1. V$_{2}$OTeI$_{2}$ in P4mm, tetragonal, at 8 GPa: rev-vdW-DF2 density of states within about 0.2 eV of the Fermi level 0.661 states/eV per atom
2. Sr2ZrRuO6 in P4/mmm: PBE density of states within about 0.2 eV of the Fermi level 0.231 states/eV per atom, spin polarisation near the Fermi level -69.99 %, largest spin moment on one atom 1.405 μB
3. hexagonal MoP, -2.4% uniaxial strain along [0001], other dimensions held: PBEsol density of states within about 0.2 eV of the Fermi level 0.385 states/eV per atom, mean Fermi velocity 6.334 10⁵ m/s, energy relative to the unstrained cell 13.98 meV/atom, uniaxial stress, positive in tension -13.35 GPa
4. CdZnO$_{2}$ in R$\bar{3}$m, rhombohedral: PBE density of states within about 0.2 eV of the Fermi level 0.018 states/eV per atom, energy relative to the R3m structure 51.67 meV/atom, shear modulus (Hill average) 62.67 GPa, Young's modulus (Hill average) 166.3 GPa, Poisson's ratio (Hill average) 0.326, longitudinal speed of sound in a polycrystal 5.707 km/s
5. AgIn$_{3}$ in P$\bar{6}$m2, hexagonal: r2SCAN density of states within about 0.2 eV of the Fermi level 0.418 states/eV per atom, mean Fermi velocity 10.33 10⁵ m/s
6. GdAg3B in Pm-3m, on the lattice of GdRh3B: revPBE (remark: doubtful) density of states within about 0.2 eV of the Fermi level 0.352 states/eV per atom, spin polarisation near the Fermi level 32.11 %
7. Li$_{3}$In in Fm$\bar{3}$m, cubic, on the lattice of Li3Cd: SCAN density of states within about 0.2 eV of the Fermi level 0.377 states/eV per atom, mean Fermi velocity 8.934 10⁵ m/s
8. SnGeN2 in I-42d: r2SCAN (remark: doubtful) density of states within about 0.2 eV of the Fermi level 0.024 states/eV per atom
9. B1 VC: PBE density of states within about 0.2 eV of the Fermi level 0.579 states/eV per atom, mean Fermi velocity 4.583 10⁵ m/s
10. PdNi$_{3}$Ge$_{2}$Si$_{2}$ in Pm, monoclinic, at 3 GPa: PBE density of states within about 0.2 eV of the Fermi level 0.319 states/eV per atom
11. Y$_{2}$TlP$_{3}$ in P$\bar{6}$m2, hexagonal: PBE density of states within about 0.2 eV of the Fermi level 0.267 states/eV per atom
12. WTiO4 in Cmmm, -0.5% uniaxial strain along [001]: PBE density of states within about 0.2 eV of the Fermi level 0.627 states/eV per atom, energy relative to the unstrained cell 0.228 meV/atom, uniaxial stress, positive in tension -1.425 GPa
13. TaCo$_{2}$ in Fd$\bar{3}$m, cubic, +0.5% biaxial strain in the (111) plane: PBEsol density of states within about 0.2 eV of the Fermi level 1.360 states/eV per atom, spin polarisation near the Fermi level -20.13 %, largest spin moment on one atom 0.384 μB, energy relative to the unstrained cell 0.667 meV/atom
14. tetrataenite (NiFe), +3% biaxial strain in the (100) plane: r2SCAN density of states within about 0.2 eV of the Fermi level 0.595 states/eV per atom, mean Fermi velocity 5.221 10⁵ m/s, spin polarisation near the Fermi level -57.51 %, largest spin moment on one atom 2.915 μB; vs experimental value: unstrained Fe0.5Ni0.5 (alloy, Fm-3m): ordered moment 2.54 μB (single crystal, for Fe, 300 K, disordered, neutron scattering)
15. marcasite-type NiAs$_{2}$, +2.4% biaxial strain in the (001) plane: LDA (VWN) density of states within about 0.2 eV of the Fermi level 0.422 states/eV per atom
16. PtNiGe2 in Pmc21, +2.4% biaxial strain in the (001) plane: PBEsol density of states within about 0.2 eV of the Fermi level 0.327 states/eV per atom, mean in-plane stress, positive in tension 3.359 GPa
17. AgAlTe$_{2}$ in R$\bar{3}$m, rhombohedral: r2SCAN density of states within about 0.2 eV of the Fermi level 0.268 states/eV per atom, mean Fermi velocity 4.858 10⁵ m/s
18. Fe3PtNi2 in C2/m, +1% biaxial strain in the (001) plane: revPBE density of states within about 0.2 eV of the Fermi level 0.617 states/eV per atom, spin polarisation near the Fermi level -50.27 %, largest spin moment on one atom 2.841 μB
19. TiPt$_{2}$Se$_{6}$ in P$\bar{3}$m1, trigonal, +2.4% biaxial strain in the (0001) plane, other dimensions held: GFN1-xTB (tight binding) density of states within about 0.2 eV of the Fermi level 0.836 states/eV per atom, energy relative to the unstrained cell 9.810 meV/atom, mean in-plane stress, positive in tension 3.418 GPa
20. Ti$_{4}$CrFe$_{2}$Co in R3m, rhombohedral: r2SCAN density of states within about 0.2 eV of the Fermi level 0.577 states/eV per atom
21. Ag$_{2}$Ga$_{2}$Se$_{3}$Te in P3m1, trigonal, on the lattice of In2Ga2Se3Te: PBE+D3(BJ) density of states within about 0.2 eV of the Fermi level 0.733 states/eV per atom
22. rock-salt ZrN: vdW-DF-cx density of states within about 0.2 eV of the Fermi level 0.327 states/eV per atom, mean Fermi velocity 10.42 10⁵ m/s
23. RuAsI in P$\bar{6}$m2, hexagonal, on the lattice of MoAsI: rev-vdW-DF2 density of states within about 0.2 eV of the Fermi level 0.987 states/eV per atom, spin polarisation near the Fermi level -24.02 %, largest spin moment on one atom 0.869 μB
24. TaMoS4 in P-6m2: LDA density of states within about 0.2 eV of the Fermi level 0.396 states/eV per atom
25. GePbCSn in P$\bar{4}$m2, tetragonal, -0.8% biaxial strain in the (001) plane: PBE+D3(BJ) (remark: doubtful) density of states within about 0.2 eV of the Fermi level 0.217 states/eV per atom, energy relative to the unstrained cell 0.795 meV/atom
26. Mg$_{6}$AuAg in P4/mmm, tetragonal: WC density of states within about 0.2 eV of the Fermi level 0.341 states/eV per atom
27. ZrWN$_{2}$ in P$\bar{6}$m2, hexagonal: PBE density of states within about 0.2 eV of the Fermi level 0.221 states/eV per atom, mean Fermi velocity 2.847 10⁵ m/s
28. HfCoGa$_{5}$ in P4/mmm, tetragonal: WC density of states within about 0.2 eV of the Fermi level 0.374 states/eV per atom
29. Al in I4$_{1}$/amd, tetragonal: TPSS density of states within about 0.2 eV of the Fermi level 0.483 states/eV per atom, mean Fermi velocity 14.25 10⁵ m/s
30. CSi5 in I-4m2, +2.25% shear strain between [100] and [001]: r2SCAN density of states within about 0.2 eV of the Fermi level 0.039 states/eV per atom
31. Au in Fm-3m: revPBE density of states within about 0.2 eV of the Fermi level 0.292 states/eV per atom, mean Fermi velocity 13.25 10⁵ m/s
32. YB$_{6}$ in Pm$\bar{3}$m, cubic: r2SCAN density of states within about 0.2 eV of the Fermi level 0.120 states/eV per atom